First-principles data

## reduced-density amorphous InGaZnO₄ (ρ = 5.53 g cm⁻³), O atom (bonded to 1 In, 2 Ga and 1 Zn at 1.90 to 2.19 Å), defect-free, quenched sample 2
LAK on r²SCAN geometries results
remark: such values missed their lab check; a learned potential made the glass
¹⁷O C_Q: 3.09 MHz